Calculated properties

Calculations on a W-on-Zn antisite (W_Zn) in ZnWO3F2 (space group Cmcm, No. 63) with r²SCAN with HSE06 band edges (remark: further charges may be stable) yield a number of unpaired electrons in the +4 charge state of 0.00, a number of unpaired electrons in the +3 charge state of 1, a number of unpaired electrons in the +2 charge state of 2 and a number of unpaired electrons in the +1 charge state of 3.

Calculations on the (010) surface plane of ferroelectric KH2PO4 (terminated by H over O and O) with r2SCAN yield an energy of occupied surface states above the valence band maximum of 0.11 eV, an unoccupied surface-state position below the conduction band edge of 0.30 eV and a mean of the two principal surface stresses (tension positive) of 0.2 N/m.